Calculated properties

Task: estimate the r2SCAN+rVV10 result for the reaction Cl* → Cl(g) (desorption of a radical) at a surface Al atom on otherwise clean AlSb(110) (a neighbouring Sb bears nothing, 1.61 nm² cell) (remark: not checked against measurements).
Answer: E_des 3.46 eV